DFT results

Task: estimate the PBEsol (partly with r²SCAN force constants) + T-matrix and Boltzmann transport result for H_{i} in wurtzite aluminium nitride (charge +1, no free-carrier scattering, 1e20 defects/cm³) (remark: the same calculation in r2SCAN missed its lab check on dopants that give free carriers; the defect's scattering is probably a little low; rough, as an atom is too loosely held to be harmonic).
Answer: κ_L (⊥ c, 300 K) 118 W m⁻¹ K⁻¹ and κ_ph(300 K) along c 102 W m⁻¹ K⁻¹